Computed values

1. La4BiPTe2 (P2/m): r²SCAN+rVV10 imaginary part of the dielectric constant due to interband transitions at 3 eV 8.3, imaginary part of the dielectric constant due to interband transitions at 5 eV 8.7
2. MnFeB (Cmcm): DFT-r2SCAN volume per atom 9.5 Å^3/atom
3. KYVBr6 (P-31c): r²SCAN+U+rVV10 calculated Eg (direct) 3.14 eV
4. NaZnCl3 (C2/c): DFT-HSE06 calculated electronic band gap 5.82 eV